Simulation summary

YSc4N5 (yttrium scandium nitride) in I4/m, #87, (001) surface plane, 4.6 Å thin film by r²SCAN → IP 3.29 eV
(001) MoSi2-type Au2Al surface, 13.1 Å thin film by r²SCAN → surface energy σ 1.35 J m⁻²
In3AlGa2S3Se3 in Cm by PBEsol+D3 (remark: doubtful: it includes the strain energy of another functional's geometry) → ΔHf -0.62 eV per atom
InPb4Te5 in I4/mmm, (110) surface, 9.6 Å film by PBEsol → mean NN distance 3.102 Å, slab thickness between the outermost nuclei 6.446 Å, minimum distance between any two atoms 2.963 Å
AuZnGa intermetallic in P-62m, #189, (10-10) surface plane, 6.3 Å thin film by r²SCAN → E_vac − EF 4.45 eV
matlockite-type BaFCl in P4/nmm, neutral Ba vacancy, 24-atom cell, from the pure elements by SevenNet-l3i5+D3(BJ) (machine-learned potential) → energy of formation 10.48 eV
carbon, substitutional Si (SiC) in a sheet, 3.12% Si doping by HSE06 (remark: doubtful) → IP 4.58 eV
CuAl3 in Pm-3m, (111) surface, 11.4 Å film by r²SCAN (remark: doubtful: it includes the strain energy of another functional's geometry) → surface energy σ 0.83 J m⁻²